At the DFT (PBEsol) level, CdZnS2 (P3m1) (remark: without LO-TO splitting) shows a highest optical phonon frequency at Γ of 325 1/cm.
At the PET-OMAD-S (machine-learned potential) level, CaCu5 (P6/mmm) (remark: without LO-TO splitting) shows a highest optical phonon frequency at Γ of 260 1/cm.
At the PET-OMat-S (machine-learned potential) level, C₂TiV (P4/mmm) (remark: without LO-TO splitting) shows a highest optical phonon frequency at Γ of 672 1/cm.
At the PET-MAD-S 1.6 (machine-learned potential) level, RuAu (P-6m2) (remark: without LO-TO splitting) shows a highest optical phonon frequency at Γ of 202 1/cm.
At the AM05 level, cassiterite (O₂Sn) (+1% uniaxial strain parallel to [001]) (remark: without LO-TO splitting) shows a highest optical phonon frequency at Γ of 715 1/cm. Measurements on unstrained O2Sn (rutile, P42/mnm) find a highest zone-centre phonon of 777 cm⁻¹ (single crystal, B2g mode).
At the DFT (PBEsol) level, alpha-Hf (4 GPa) (remark: without LO-TO splitting) shows a highest optical phonon frequency at Γ of 118 1/cm.
According to PET-OMAD-S+D3(BJ) (machine-learned potential), LuSe₄V (I4₁/amd) (remark: without LO-TO splitting) has a highest optical phonon frequency at Γ of 400 1/cm.
According to DFT (PBEsol), hexagonal Li₃P (P6₃/mmc) (remark: without LO-TO splitting) has a highest optical phonon frequency at Γ of 492 1/cm.